When Ru(CH2CHCHCH2)(CO) on Ru(0001) is calculated with rev-vdW-DF2, the shortest adsorbate-surface Ru-Ru bond length is 2.37 Å, the shortest C-Ru distance (adsorbate C, surface Ru) is 1.99 Å, the shortest H-Ru distance (adsorbate H, surface Ru) is 1.99 Å, the length of the longest C-C bond within the adsorbed species is 1.47 Å, the C-H bond length of the adsorbed species is 1.14 Å and the maximum Ru-C bond length within the adsorbate is 2.08 Å.